Formula  Symmetry  Functional  Electron effective mass [electron masses]
monoclinic K2SSeSn  #11  r2SCAN+rVV10  0.47
orthorhombic AuRbSe2Zn  #67  r2SCAN+rVV10  0.37
cubic AlH6Rb3  #225  r²SCAN  0.40
tetragonal BiGa2Te4  #87  r2SCAN+rVV10  0.69
Cu2HgSiSe2S2  C2  r²SCAN  0.14
cubic CdCl6K2Mn  #225  r2SCAN+U+rVV10  0.35
monoclinic AlMnO8Pa2  #12  r²SCAN  2.50
Zr2Ni2InBi  I-42d  r²SCAN  0.63